DFT results

Task: estimate the optB88-vdW//rev-vdW-DF2 result for AlH3Br adsorbed on Mo(110) (remark: the same calculation in rev-vdW-DF2 missed its lab check; a bond is so stretched that an adsorbate may be little more than its pieces; some starts fell apart, so it may be short-lived).
Answer: formation energy relative to Al(s), HBr(g) and H₂(g) -3.91 eV

Task: estimate the detailed balance with unit sticking on r2SCAN+rVV10//rev-vdW-DF2 result for TiI3 adsorbed on Si/Ti-terminated C54-TiSi2(131) (axes a < b < c) (remark: the same calculation in rev-vdW-DF2 missed its lab check on binding energies).
Answer: log₁₀ of the desorption rate coefficient in s⁻¹ at 200 °C -30.1, log₁₀ of the desorption rate coefficient in s⁻¹ at 300 °C -21.7 and log₁₀ of the desorption rate coefficient in s⁻¹ at 400 °C -15.8

Task: estimate the r2SCAN+rVV10 result for Sc/Ta-codoped Hf₀.₅Zr₀.₅O₂ in the antipolar Pbca phase, 6.25 cation% Sc and 6.25 cation% Ta (no applied stress, one SQS realization with cell contents Hf₁₄Zr₁₄Sc₂Ta₂O₆₄).
Answer: effective CN of Sc 6.8, average first-shell bond length of Sc 2.163 Å, effective CN of Hf 6.8, average first-shell bond length of Hf 2.133 Å, effective CN of Zr 6.8 and average first-shell bond length of Zr 2.145 Å

Q: What does LAK on r2SCAN geometries give for an H atom (of a hydroxyl; nearest O at 0.969 and 2.40 Å; its O has Zn at 2.08 Å (which has 5 O), Zn at 2.10 Å (4 O), In at 2.35 Å (3 O)) at interstitial H (charge -1; as a hydroxyl; nearest metals Zn at 2.3 Å, Zn at 2.5 Å, Zn at 2.6 Å, In at 2.9 Å and Zn at 2.9 Å) in amorphous phase of In-Ga-Zn-O with 1:1:2 cation stoichiometry (remark: such values missed their lab check, which had only other elements; a learned potential made the glass; it may ionize in a larger cell; metals trap two of the electrons, and in HSE06 such forms are almost never as stable as charge +1; includes a lasting rearrangement of the glass)?
A: The C_Q (e²qQ/h) of ²H is 0.294 MHz and the EFG tensor asymmetry is 0.03.